[DFT (PBE)] ilmenite TiFeO3 (remark: doubtful: it includes the strain energy of another functional's geometry): energy relative to the Pnma structure = -88.98 meV/atom